Relaxed structures from a DFT study of interstitial B at the Si core of the basal 30° Shockley partial in SiC (P63mc)

They can include metastable forms and reference structures, such as a clean host or a free molecule. Learned potentials proposed many of the starting structures, and made any amorphous part.

The defect in the perfect supercell (BC448Si448, charge -3), relaxed in r2SCAN:
897
Lattice="18.6574 -20.1532 -1.5388 18.6574 20.1532 1.5388 0 0 12.3107" pbc="T T T"
B 18.459 -18.499 -1.219
Si 15.984 -15.11 0.012
Si 21.376 -15.06 0.017
C 15.985 -13.223 0.002
C 21.341 -13.188 0.016
Si 14.215 -12.595 0
Si 19.536 -12.623 -0.026
Si 24.879 -12.595 -0.001
C 14.213 -10.7 0.002
C 19.548 -10.708 -0.001
C 24.881 -10.699 0.002
Si 10.66 -10.078 0.003
Si 15.996 -10.085 -0.002
Si 21.321 -10.081 0.001
Si 26.656 -10.078 0.002
C 10.66 -8.189 0
C 15.992 -8.192 -0.001
C 21.323 -8.189 0
C 26.655 -8.189 0.001
Si 7.108 -7.561 -0.001
Si 12.438 -7.558 0
Si 17.769 -7.562 -0.002
Si 23.099 -7.559 -0.001
Si 28.431 -7.559 0.001
C 7.107 -5.667 -0.005
C 12.436 -5.664 -0.004
C 17.767 -5.665 -0.004
C 23.097 -5.663 -0.003
C 28.428 -5.665 -0.002
Si 5.331 -5.044 -0.005
Si 10.659 -5.041 -0.004
Si 15.99 -5.042 -0.004
Si 21.32 -5.041 -0.003
Si 26.651 -5.04 -0.002
Si 31.982 -5.044 -0.001
C 5.333 -3.156 -0.003
C 10.662 -3.152 -0.002
C 15.992 -3.153 -0.001
C 21.322 -3.152 0
C 26.651 -3.152 0.001
C 31.981 -3.156 0.002
Si 3.555 -2.529 -0.001
Si 8.886 -2.521 -0.002
Si 14.216 -2.522 -0.001
Si 19.545 -2.522 0
Si 24.875 -2.521 0.001
Si 30.206 -2.521 0.003
C 35.492 -0.694 0.012
C 3.558 -0.633 -0.001
C 8.889 -0.626 0
C 14.219 -0.627 0.002
C 19.547 -0.627 0.004
C 24.875 -0.627 0.005
C 30.205 -0.626 0.007
Si 10.666 -0.003 0
Si 15.995 -0.004 0.002
Si 21.323 -0.003 0.003
Si 26.652 -0.002 0.005
Si 31.984 -0.001 0.009
C 17.72 -15.759 0.065
Si 17.615 -17.64 0.238
Si 20.423 -17.62 1.53
C 20.437 -15.725 1.527
Si 18.645 -15.109 1.535
C 13.319 -13.224 1.541
C 18.659 -13.223 1.539
C 23.997 -13.221 1.541
Si 16.882 -12.599 1.536
Si 22.218 -12.577 1.545
C 11.548 -10.701 1.542
C 16.882 -10.702 1.541
C 22.22 -10.687 1.546
Si 13.328 -10.079 1.54
Si 18.661 -10.083 1.534
Si 23.993 -10.072 1.541
C 7.996 -8.191 1.539
C 13.326 -8.189 1.539
C 18.658 -8.19 1.537
C 23.991 -8.185 1.539
C 29.32 -8.191 1.54
Si 9.772 -7.56 1.538
Si 15.104 -7.562 1.537
Si 20.433 -7.559 1.537
Si 25.766 -7.558 1.539
C 9.771 -5.665 1.534
C 15.101 -5.665 1.534
C 20.432 -5.663 1.535
C 25.763 -5.663 1.536
C 31.093 -5.667 1.538
Si 7.995 -5.041 1.534
Si 13.325 -5.041 1.535
Si 18.655 -5.041 1.535
Si 23.986 -5.04 1.536
Si 29.316 -5.041 1.538
C 7.997 -3.152 1.536
C 13.327 -3.152 1.538
C 18.657 -3.152 1.538
C 23.987 -3.152 1.539
C 29.316 -3.153 1.541
Si 6.22 -2.521 1.536
Si 11.551 -2.522 1.537
Si 16.88 -2.522 1.538
Si 22.21 -2.521 1.539
Si 27.54 -2.521 1.541
Si 32.864 -2.528 1.546
C 6.224 -0.627 1.537
C 11.554 -0.627 1.54
C 16.883 -0.628 1.542
C 22.211 -0.627 1.543
C 27.538 -0.627 1.544
Si 2.658 -0.002 1.529
Si 7.999 -0.001 1.538
Si 13.33 -0.003 1.54
Si 18.658 -0.003 1.542
Si 23.986 -0.002 1.543
Si 29.315 -0.002 1.545
C 2.651 1.896 1.511
C 8.004 1.887 1.537
C 13.33 1.885 1.538
C 18.657 1.885 1.539
C 23.984 1.886 1.54
C 29.309 1.886 1.544
Si 4.447 2.524 1.539
Si 9.778 2.518 1.537
Si 15.105 2.516 1.538
Si 20.433 2.516 1.539
Si 25.76 2.517 1.541
Si 31.086 2.518 1.548
C 9.779 4.412 1.535
C 15.104 4.41 1.534
C 20.431 4.41 1.535
C 25.758 4.411 1.537
C 31.085 4.414 1.542
Si 8.003 5.037 1.535
Si 13.328 5.034 1.535
Si 18.655 5.034 1.535
Si 23.983 5.035 1.537
Si 29.311 5.036 1.54
C 8.001 6.926 1.538
C 13.328 6.923 1.538
C 18.657 6.921 1.539
C 23.985 6.923 1.539
C 29.312 6.925 1.541
Si 11.552 7.555 1.539
Si 16.881 7.553 1.539
Si 22.21 7.553 1.539
Si 27.538 7.556 1.54
C 11.553 9.449 1.542
C 16.883 9.446 1.543
C 22.212 9.447 1.542
C 27.541 9.45 1.543
Si 13.328 10.072 1.542
Si 18.659 10.069 1.542
Si 23.989 10.071 1.542
C 13.326 11.959 1.54
C 18.658 11.956 1.54
C 23.989 11.958 1.539
Si 15.102 12.588 1.54
Si 20.434 12.586 1.538
C 15.099 14.48 1.538
C 20.433 14.478 1.535
Si 18.655 15.1 1.537
C 18.655 16.986 1.541
Si 16.857 17.591 1.544
C 18.66 -18.279 1.65
C 15.074 -15.738 1.552
C 0.908 -0.692 1.58
C 32.855 -0.638 1.553
Si 34.63 -0.01 1.553
C 34.525 1.874 1.609
C 4.478 4.419 1.551
Si 18.649 19.963 1.556
Si 17.765 -17.63 3.128
C 17.764 -15.736 3.084
Si 15.984 -15.117 3.08
Si 21.323 -15.113 3.071
C 15.989 -13.226 3.079
C 21.329 -13.221 3.077
Si 14.214 -12.597 3.079
Si 19.548 -12.592 3.07
Si 24.883 -12.593 3.077
C 14.215 -10.701 3.08
C 19.551 -10.696 3.077
C 24.883 -10.698 3.08
Si 10.661 -10.078 3.08
Si 15.994 -10.079 3.078
Si 21.326 -10.072 3.079
Si 26.658 -10.077 3.079
C 10.661 -8.19 3.077
C 15.992 -8.189 3.077
C 21.323 -8.184 3.078
C 26.655 -8.188 3.078
Si 7.107 -7.56 3.077
Si 12.438 -7.559 3.076
Si 17.769 -7.56 3.075
Si 23.1 -7.556 3.077
Si 28.431 -7.559 3.079
C 7.106 -5.666 3.073
C 12.436 -5.664 3.074
C 17.766 -5.664 3.073
C 23.098 -5.662 3.075
C 28.428 -5.665 3.076
Si 5.329 -5.042 3.073
Si 10.66 -5.041 3.073
Si 15.99 -5.042 3.074
Si 21.32 -5.04 3.074
Si 26.651 -5.04 3.076
Si 31.98 -5.045 3.079
C 5.332 -3.154 3.075
C 10.662 -3.153 3.076
C 15.992 -3.153 3.076
C 21.322 -3.151 3.077
C 26.651 -3.152 3.079
C 31.978 -3.157 3.084
Si 3.554 -2.522 3.074
Si 8.886 -2.521 3.076
Si 14.216 -2.522 3.077
Si 19.545 -2.521 3.078
Si 24.875 -2.521 3.079
Si 30.202 -2.523 3.083
C 3.556 -0.624 3.072
C 8.89 -0.627 3.077
C 14.219 -0.627 3.08
C 19.547 -0.627 3.081
C 24.875 -0.627 3.082
C 30.196 -0.63 3.088
C 35.535 -0.63 3.087
Si 5.333 -0.002 3.075
Si 10.666 -0.003 3.078
Si 15.995 -0.004 3.08
Si 21.323 -0.003 3.081
Si 26.65 -0.003 3.083
Si 31.97 -0.003 3.091
C 5.336 1.885 3.073
C 10.667 1.885 3.076
C 15.994 1.885 3.077
C 21.321 1.885 3.078
C 26.646 1.885 3.081
C 31.933 1.884 3.11
Si 7.114 2.518 3.075
Si 12.443 2.515 3.076
Si 17.77 2.515 3.077
Si 23.097 2.515 3.078
Si 28.422 2.517 3.083
Si 33.694 2.521 3.122
C 7.124 4.413 3.078
C 12.441 4.41 3.073
C 17.767 4.409 3.073
C 23.094 4.41 3.075
C 28.42 4.412 3.079
Si 5.349 5.04 3.082
Si 10.666 5.035 3.074
Si 15.992 5.034 3.074
Si 21.319 5.034 3.075
Si 26.646 5.035 3.077
Si 31.968 5.04 3.085
C 10.665 6.924 3.077
C 15.993 6.922 3.077
C 21.321 6.922 3.078
C 26.649 6.924 3.079
Si 8.888 7.557 3.077
Si 14.217 7.553 3.078
Si 19.545 7.552 3.078
Si 24.874 7.554 3.079
Si 30.203 7.557 3.08
C 14.218 9.447 3.081
C 19.548 9.446 3.082
C 24.877 9.448 3.082
C 8.889 9.451 3.08
Si 10.665 10.074 3.08
Si 15.994 10.07 3.082
Si 21.324 10.07 3.081
Si 26.653 10.074 3.081
C 15.991 11.957 3.08
C 21.324 11.957 3.078
Si 12.438 12.591 3.079
Si 17.769 12.585 3.079
Si 23.101 12.588 3.077
C 17.765 14.477 3.076
C 23.102 14.48 3.073
Si 15.986 15.099 3.082
Si 21.326 15.099 3.074
C 15.982 16.98 3.09
C 21.332 16.979 3.077
Si 19.555 17.591 3.097
C 18.662 -18.273 4.629
Si 20.438 -17.634 4.611
C 15.09 -15.739 4.619
C 20.436 -15.737 4.611
Si 18.656 -15.109 4.605
C 13.321 -13.226 4.618
C 18.662 -13.218 4.612
C 23.995 -13.224 4.614
Si 16.882 -12.596 4.616
Si 22.215 -12.593 4.614
C 11.549 -10.702 4.62
C 16.883 -10.699 4.618
C 22.218 -10.696 4.616
Si 13.328 -10.079 4.619
Si 18.661 -10.074 4.614
Si 23.992 -10.075 4.617
C 7.996 -8.19 4.616
C 13.326 -8.189 4.616
C 18.657 -8.185 4.614
C 23.99 -8.186 4.616
C 29.319 -8.19 4.618
Si 9.772 -7.56 4.615
Si 15.104 -7.559 4.615
Si 20.434 -7.555 4.615
Si 25.766 -7.558 4.617
C 9.771 -5.665 4.612
C 15.101 -5.664 4.612
C 20.432 -5.661 4.613
C 25.763 -5.663 4.614
C 31.091 -5.668 4.617
Si 7.995 -5.041 4.612
Si 13.325 -5.041 4.612
Si 18.655 -5.04 4.613
Si 23.986 -5.039 4.614
Si 29.315 -5.041 4.617
C 7.997 -3.153 4.614
C 13.327 -3.152 4.615
C 18.657 -3.152 4.616
C 23.986 -3.151 4.617
C 29.314 -3.154 4.621
Si 6.22 -2.522 4.614
Si 11.551 -2.522 4.615
Si 16.88 -2.522 4.616
Si 22.21 -2.521 4.617
Si 27.538 -2.521 4.62
Si 32.869 -2.522 4.621
C 0.892 -0.639 4.628
C 6.224 -0.628 4.614
C 11.555 -0.628 4.617
C 16.883 -0.628 4.619
C 22.211 -0.627 4.62
C 27.535 -0.628 4.624
C 32.867 -0.628 4.626
Si 2.666 0 4.613
Si 8 -0.002 4.615
Si 13.33 -0.003 4.618
Si 18.658 -0.003 4.619
Si 23.986 -0.003 4.621
Si 29.31 -0.002 4.626
Si 34.645 0.002 4.627
C 2.669 1.889 4.604
C 8.003 1.886 4.612
C 13.331 1.885 4.615
C 18.657 1.885 4.617
C 23.984 1.885 4.618
C 29.296 1.885 4.63
C 34.633 1.89 4.64
Si 4.444 2.519 4.61
Si 9.778 2.517 4.614
Si 15.106 2.516 4.615
Si 20.433 2.516 4.617
Si 25.759 2.517 4.619
Si 31.065 2.519 4.636
C 4.448 4.415 4.612
C 9.781 4.412 4.613
C 15.105 4.41 4.612
C 20.431 4.41 4.613
C 25.756 4.411 4.615
C 31.076 4.414 4.624
Si 8.006 5.037 4.614
Si 13.33 5.034 4.612
Si 18.655 5.033 4.613
Si 23.982 5.035 4.614
Si 29.306 5.038 4.62
C 8.004 6.927 4.616
C 13.329 6.923 4.616
C 18.657 6.921 4.616
C 23.985 6.923 4.617
C 29.311 6.926 4.618
Si 11.553 7.555 4.616
Si 16.881 7.553 4.617
Si 22.209 7.553 4.617
Si 27.538 7.557 4.618
C 11.553 9.449 4.619
C 16.883 9.446 4.621
C 22.212 9.447 4.62
C 27.541 9.45 4.62
Si 13.329 10.072 4.62
Si 18.659 10.07 4.62
Si 23.989 10.072 4.62
C 13.326 11.959 4.619
C 18.657 11.956 4.618
C 23.989 11.959 4.617
Si 15.102 12.587 4.62
Si 20.434 12.588 4.617
C 15.098 14.479 4.619
C 20.432 14.48 4.613
Si 18.652 15.098 4.619
C 18.651 16.979 4.627
Si 16.878 17.625 4.621
Si 18.66 20.143 4.633
Si 17.772 -17.635 6.13
C 17.768 -15.736 6.125
C 21.329 -13.22 6.149
Si 19.553 -12.578 6.147
C 5.34 1.887 6.146
Si 7.115 2.518 6.149
C 7.115 4.413 6.149
Si 5.334 5.039 6.149
Si 15.987 -15.116 6.154
Si 21.324 -15.112 6.153
C 15.99 -13.225 6.156
Si 14.213 -12.596 6.158
Si 24.883 -12.593 6.151
C 14.215 -10.7 6.158
C 19.553 -10.687 6.151
C 24.883 -10.698 6.155
Si 10.66 -10.078 6.157
Si 15.994 -10.076 6.157
Si 21.328 -10.069 6.152
Si 26.658 -10.077 6.157
C 10.661 -8.189 6.154
C 15.992 -8.187 6.154
C 21.325 -8.181 6.153
C 26.655 -8.188 6.156
Si 7.107 -7.56 6.154
Si 12.438 -7.558 6.154
Si 17.769 -7.559 6.155
Si 23.1 -7.555 6.155
Si 28.431 -7.559 6.156
C 7.106 -5.666 6.15
C 12.436 -5.664 6.151
C 17.767 -5.663 6.152
C 23.098 -5.661 6.152
C 28.427 -5.665 6.154
Si 5.329 -5.042 6.15
Si 10.66 -5.041 6.151
Si 15.99 -5.042 6.152
Si 21.32 -5.04 6.153
Si 26.651 -5.04 6.154
Si 31.981 -5.042 6.155
C 5.332 -3.154 6.152
C 10.663 -3.153 6.153
C 15.992 -3.153 6.154
C 21.322 -3.151 6.155
C 26.65 -3.152 6.158
C 31.98 -3.154 6.16
Si 3.555 -2.521 6.153
Si 8.887 -2.522 6.153
Si 14.216 -2.522 6.155
Si 19.545 -2.521 6.156
Si 24.874 -2.521 6.157
Si 30.204 -2.521 6.159
C 3.559 -0.626 6.152
C 8.891 -0.628 6.153
C 14.219 -0.627 6.157
C 19.547 -0.627 6.159
C 24.873 -0.627 6.161
C 30.203 -0.627 6.163
C 35.538 -0.627 6.165
Si 0.005 -0.005 6.163
Si 5.335 -0.002 6.152
Si 10.667 -0.003 6.155
Si 15.995 -0.004 6.158
Si 21.323 -0.003 6.159
Si 26.649 -0.003 6.162
Si 31.98 -0.001 6.165
C 10.67 1.885 6.151
C 15.994 1.885 6.155
C 21.321 1.885 6.156
C 26.642 1.885 6.162
C 31.969 1.888 6.168
Si 12.444 2.515 6.153
Si 17.77 2.515 6.155
Si 23.096 2.516 6.157
Si 28.416 2.517 6.165
Si 33.748 2.52 6.172
C 12.444 4.41 6.15
C 17.767 4.409 6.151
C 23.094 4.41 6.153
C 28.414 4.412 6.157
Si 10.669 5.036 6.15
Si 15.992 5.034 6.152
Si 21.319 5.034 6.152
Si 26.643 5.036 6.155
Si 31.973 5.037 6.158
C 10.667 6.925 6.154
C 15.993 6.922 6.155
C 21.321 6.922 6.155
C 26.647 6.925 6.156
Si 8.891 7.558 6.154
Si 14.217 7.553 6.156
Si 19.545 7.552 6.156
Si 24.873 7.555 6.156
Si 30.203 7.557 6.157
C 14.218 9.447 6.159
C 19.548 9.446 6.159
C 24.877 9.449 6.159
C 8.89 9.452 6.157
Si 10.665 10.075 6.158
Si 15.994 10.07 6.159
Si 21.324 10.071 6.159
Si 26.653 10.074 6.158
C 15.991 11.957 6.158
C 21.323 11.958 6.156
Si 12.438 12.591 6.157
Si 17.768 12.586 6.157
Si 23.1 12.591 6.154
C 17.763 14.478 6.156
C 23.098 14.485 6.15
Si 15.988 15.108 6.156
Si 21.321 15.109 6.151
C 15.988 16.997 6.16
C 21.324 16.996 6.153
Si 19.546 17.625 6.16
C 18.667 -18.285 7.627
Si 20.439 -17.623 7.695
C 15.067 -15.735 7.681
C 20.433 -15.723 7.698
Si 18.647 -15.065 7.651
C 13.317 -13.222 7.695
C 18.666 -13.191 7.674
C 23.998 -13.22 7.686
Si 16.88 -12.587 7.695
Si 22.218 -12.578 7.683
C 11.547 -10.7 7.697
C 16.881 -10.694 7.694
C 22.219 -10.687 7.688
Si 13.325 -10.074 7.696
Si 18.662 -10.08 7.697
Si 23.993 -10.073 7.693
C 7.996 -8.191 7.694
C 13.325 -8.186 7.693
C 18.658 -8.188 7.694
C 23.991 -8.185 7.694
C 29.319 -8.19 7.696
Si 9.773 -7.56 7.693
Si 15.104 -7.56 7.694
Si 20.434 -7.558 7.694
Si 25.766 -7.558 7.694
C 9.771 -5.665 7.689
C 15.101 -5.665 7.69
C 20.432 -5.662 7.691
C 25.763 -5.663 7.692
C 31.092 -5.666 7.693
Si 7.995 -5.042 7.689
Si 13.325 -5.041 7.69
Si 18.655 -5.041 7.691
Si 23.986 -5.04 7.692
Si 29.316 -5.041 7.694
C 7.998 -3.154 7.691
C 13.327 -3.152 7.693
C 18.657 -3.152 7.694
C 23.986 -3.151 7.695
C 29.316 -3.153 7.697
Si 6.222 -2.523 7.69
Si 11.551 -2.522 7.693
Si 16.88 -2.522 7.694
Si 22.209 -2.521 7.695
Si 27.539 -2.521 7.697
Si 32.871 -2.521 7.698
C 0.895 -0.637 7.697
C 6.228 -0.63 7.688
C 11.554 -0.628 7.695
C 16.883 -0.628 7.697
C 22.21 -0.627 7.699
C 27.539 -0.627 7.7
C 32.871 -0.626 7.703
Si 2.67 0.001 7.693
Si 8.003 -0.003 7.691
Si 13.33 -0.003 7.696
Si 18.658 -0.003 7.697
Si 23.985 -0.002 7.699
Si 29.315 -0.001 7.702
Si 34.651 0.001 7.705
C 2.675 1.891 7.686
C 8.013 1.885 7.684
C 13.331 1.885 7.693
C 18.657 1.885 7.695
C 23.983 1.885 7.697
C 29.31 1.886 7.702
C 34.644 1.891 7.706
Si 4.45 2.519 7.684
Si 9.783 2.517 7.688
Si 15.106 2.516 7.693
Si 20.432 2.516 7.694
Si 25.757 2.517 7.698
Si 31.086 2.519 7.705
C 4.449 4.416 7.687
C 9.783 4.412 7.686
C 15.105 4.41 7.69
C 20.431 4.41 7.691
C 25.756 4.411 7.694
C 31.075 4.414 7.692
Si 8.008 5.038 7.685
Si 13.329 5.034 7.69
Si 18.655 5.034 7.691
Si 23.982 5.035 7.692
Si 29.305 5.037 7.693
C 8.004 6.927 7.69
C 13.329 6.923 7.694
C 18.657 6.921 7.694
C 23.984 6.923 7.694
C 29.311 6.926 7.694
Si 11.553 7.555 7.694
Si 16.881 7.553 7.695
Si 22.209 7.554 7.695
Si 27.537 7.556 7.695
C 11.554 9.449 7.697
C 16.883 9.446 7.698
C 22.212 9.447 7.698
C 27.541 9.451 7.697
Si 13.329 10.073 7.698
Si 18.659 10.07 7.698
Si 23.988 10.073 7.697
C 13.327 11.96 7.696
C 18.658 11.956 7.695
C 23.988 11.96 7.694
Si 15.103 12.59 7.696
Si 20.434 12.589 7.694
C 15.099 14.484 7.693
C 20.432 14.483 7.69
Si 18.654 15.106 7.693
C 18.655 16.993 7.697
Si 16.88 17.631 7.698
Si 17.759 -17.492 9.03
C 17.668 -15.615 9.085
Si 15.946 -15.062 9.205
Si 21.374 -15.064 9.213
C 15.967 -13.189 9.231
C 21.341 -13.191 9.214
Si 14.204 -12.579 9.236
Si 24.88 -12.595 9.23
C 14.207 -10.689 9.236
C 19.548 -10.705 9.235
C 24.881 -10.699 9.233
Si 10.66 -10.078 9.236
Si 15.994 -10.082 9.239
Si 21.322 -10.08 9.232
Si 26.656 -10.078 9.234
C 10.661 -8.189 9.233
C 15.992 -8.19 9.233
C 21.323 -8.188 9.232
C 26.655 -8.189 9.234
Si 7.108 -7.561 9.232
Si 12.438 -7.558 9.232
Si 17.769 -7.561 9.233
Si 23.099 -7.558 9.233
Si 28.43 -7.559 9.234
C 7.107 -5.667 9.228
C 12.436 -5.664 9.229
C 17.767 -5.664 9.229
C 23.097 -5.663 9.23
C 28.427 -5.665 9.232
Si 5.331 -5.044 9.228
Si 10.66 -5.041 9.229
Si 15.99 -5.042 9.23
Si 21.32 -5.041 9.231
Si 26.651 -5.04 9.232
Si 31.981 -5.042 9.232
C 5.334 -3.156 9.229
C 10.662 -3.152 9.231
C 15.992 -3.153 9.232
C 21.321 -3.152 9.233
C 26.651 -3.152 9.235
C 31.981 -3.153 9.236
Si 3.558 -2.526 9.228
Si 8.886 -2.521 9.231
Si 14.216 -2.522 9.232
Si 19.545 -2.522 9.233
Si 24.875 -2.521 9.235
Si 30.206 -2.521 9.236
C 3.565 -0.634 9.226
C 8.89 -0.627 9.232
C 14.219 -0.627 9.235
C 19.547 -0.627 9.237
C 24.875 -0.627 9.238
C 30.205 -0.627 9.24
C 35.54 -0.633 9.242
Si 5.341 -0.004 9.225
Si 10.666 -0.003 9.233
Si 15.995 -0.004 9.235
Si 21.323 -0.003 9.237
Si 26.651 -0.002 9.239
Si 31.984 -0.002 9.242
C 5.367 1.883 9.207
C 10.668 1.886 9.23
C 15.994 1.884 9.233
C 21.32 1.885 9.234
C 26.647 1.886 9.237
C 31.979 1.886 9.244
Si 7.13 2.518 9.218
Si 12.443 2.515 9.231
Si 17.77 2.515 9.233
Si 23.096 2.516 9.235
Si 28.424 2.517 9.239
Si 33.754 2.524 9.247
C 7.128 4.414 9.219
C 12.442 4.41 9.228
C 17.767 4.409 9.229
C 23.094 4.41 9.231
C 28.42 4.412 9.234
Si 5.352 5.042 9.217
Si 10.666 5.035 9.228
Si 15.992 5.034 9.229
Si 21.318 5.034 9.23
Si 26.646 5.036 9.233
Si 31.963 5.04 9.228
C 10.665 6.924 9.232
C 15.993 6.922 9.233
C 21.321 6.922 9.233
C 26.649 6.924 9.233
Si 8.888 7.557 9.232
Si 14.217 7.553 9.233
Si 19.545 7.552 9.233
Si 24.874 7.555 9.234
Si 30.202 7.558 9.233
C 14.218 9.447 9.237
C 19.548 9.446 9.237
C 24.877 9.448 9.236
C 8.889 9.451 9.235
Si 10.664 10.074 9.236
Si 15.994 10.07 9.236
Si 21.324 10.071 9.236
Si 26.653 10.074 9.236
C 15.992 11.957 9.234
C 21.323 11.959 9.233
Si 12.438 12.592 9.234
Si 17.768 12.586 9.233
Si 23.1 12.59 9.232
C 17.764 14.479 9.229
C 23.099 14.485 9.228
Si 15.989 15.108 9.232
Si 21.321 15.108 9.229
C 15.99 16.997 9.236
C 21.324 16.994 9.23
Si 19.547 17.625 9.233
Si 19.537 -12.618 9.251
C 18.898 -17.312 10.387
Si 20.641 -17.492 10.67
Si 18.684 -15.424 10.729
C 2.747 1.869 10.718
Si 4.494 2.518 10.736
C 4.484 4.416 10.744
C 15.098 -15.726 10.769
C 20.624 -15.612 10.777
C 18.661 -13.293 10.768
C 13.318 -13.223 10.773
C 23.994 -13.225 10.769
Si 16.907 -12.625 10.772
Si 22.215 -12.587 10.771
C 11.547 -10.701 10.776
C 16.883 -10.71 10.774
C 22.218 -10.693 10.772
Si 13.325 -10.074 10.776
Si 18.659 -10.086 10.772
Si 23.991 -10.075 10.773
C 7.996 -8.191 10.772
C 13.325 -8.186 10.773
C 18.658 -8.19 10.771
C 23.99 -8.186 10.772
C 29.319 -8.191 10.773
Si 9.773 -7.56 10.771
Si 15.104 -7.561 10.771
Si 20.433 -7.561 10.771
Si 25.765 -7.558 10.772
C 9.771 -5.665 10.767
C 15.101 -5.665 10.768
C 20.432 -5.664 10.768
C 25.763 -5.664 10.77
C 31.092 -5.667 10.77
Si 7.995 -5.041 10.767
Si 13.325 -5.041 10.768
Si 18.655 -5.042 10.769
Si 23.986 -5.04 10.77
Si 29.317 -5.041 10.771
C 7.997 -3.153 10.769
C 13.327 -3.152 10.771
C 18.657 -3.153 10.771
C 23.987 -3.152 10.773
C 29.316 -3.153 10.774
Si 6.22 -2.522 10.769
Si 11.551 -2.521 10.771
Si 16.88 -2.522 10.772
Si 22.21 -2.521 10.773
Si 27.54 -2.521 10.774
Si 32.872 -2.522 10.775
C 0.907 -0.669 10.753
C 6.224 -0.627 10.77
C 11.554 -0.627 10.773
C 16.883 -0.628 10.775
C 22.211 -0.627 10.776
C 27.54 -0.627 10.777
C 32.875 -0.624 10.779
Si 2.677 -0.009 10.767
Si 8 -0.001 10.77
Si 13.33 -0.003 10.774
Si 18.658 -0.003 10.775
Si 23.986 -0.002 10.776
Si 29.316 -0.001 10.779
Si 34.661 -0.002 10.785
C 8.005 1.887 10.767
C 13.33 1.885 10.771
C 18.657 1.885 10.772
C 23.984 1.886 10.774
C 29.312 1.887 10.777
C 34.679 1.896 10.791
Si 9.779 2.517 10.769
Si 15.105 2.516 10.771
Si 20.432 2.516 10.772
Si 25.759 2.517 10.774
Si 31.09 2.519 10.781
C 9.78 4.412 10.766
C 15.104 4.41 10.767
C 20.431 4.41 10.768
C 25.758 4.411 10.771
C 31.084 4.414 10.774
Si 8.004 5.037 10.765
Si 13.328 5.034 10.768
Si 18.655 5.034 10.768
Si 23.983 5.035 10.77
Si 29.311 5.037 10.773
C 8.001 6.926 10.769
C 13.328 6.923 10.771
C 18.657 6.921 10.772
C 23.985 6.923 10.772
C 29.313 6.926 10.773
Si 11.552 7.555 10.772
Si 16.881 7.553 10.772
Si 22.21 7.553 10.772
Si 27.538 7.556 10.773
C 11.553 9.449 10.775
C 16.883 9.446 10.776
C 22.212 9.447 10.775
C 27.541 9.45 10.775
Si 13.329 10.072 10.775
Si 18.659 10.07 10.775
Si 23.989 10.072 10.774
C 13.326 11.959 10.773
C 18.658 11.956 10.772
C 23.989 11.959 10.771
Si 15.102 12.587 10.771
Si 20.435 12.588 10.771
C 15.098 14.479 10.767
C 20.433 14.481 10.767
Si 18.654 15.1 10.767
C 18.654 16.983 10.767
Si 16.88 17.624 10.776
Si 18.661 20.143 10.772
Si 5.334 0 12.308
C 5.342 1.891 12.305
C 10.667 1.886 12.309
C 15.994 1.885 12.311
C 21.321 1.885 12.311
C 26.648 1.886 12.313
C 31.979 1.888 12.317
Si 7.117 2.519 12.308
Si 12.442 2.515 12.309
Si 17.77 2.515 12.31
Si 23.097 2.516 12.312
Si 28.424 2.517 12.315
Si 33.762 2.532 12.33
C 7.121 4.414 12.305
C 12.441 4.41 12.306
C 17.767 4.409 12.306
C 23.094 4.41 12.308
C 28.421 4.412 12.311
Si 5.341 5.037 12.304
Si 10.665 5.035 12.306
Si 15.991 5.034 12.307
Si 21.319 5.034 12.308
Si 26.647 5.036 12.31
Si 31.979 5.039 12.314
C 10.664 6.924 12.31
C 15.992 6.922 12.31
C 21.321 6.922 12.31
C 26.649 6.924 12.311
Si 8.887 7.556 12.31
Si 14.216 7.553 12.311
Si 19.545 7.552 12.311
Si 24.874 7.554 12.311
Si 30.203 7.557 12.313
C 14.218 9.447 12.314
C 19.548 9.446 12.315
C 24.877 9.448 12.314
C 8.888 9.451 12.313
Si 10.664 10.074 12.313
Si 15.994 10.07 12.314
Si 21.324 10.07 12.314
Si 26.653 10.074 12.313
C 15.991 11.957 12.312
C 21.324 11.957 12.311
Si 12.438 12.591 12.312
Si 17.769 12.585 12.311
Si 23.101 12.588 12.31
C 17.765 14.477 12.307
C 23.101 14.481 12.306
Si 15.987 15.098 12.306
Si 21.325 15.101 12.307
C 15.985 16.979 12.306
C 21.331 16.984 12.308
Si 19.555 17.603 12.298
